Simulation summary

BaCr(CO3)2 in I4/m, #87 | r2SCAN+U | maximum atomic magnetic moment μ_max 2.85 Bohr magnetons | J_s 0.00 T | lowest energy among non-FM spin configurations, referenced to FM -328 meV per magnetic atom
CsTaB2O6 in Pmn2_1, #31 | HSE06 with spin-orbit coupling | theoretical E_gap 4.96 eV
TlCa2AsTe4 in Cm, #8 | r2SCAN | E_form -0.96 eV atom⁻¹
SbPO3F2 in P1, #1 | r2SCAN+D4 | theoretical min. direct gap 5.35 eV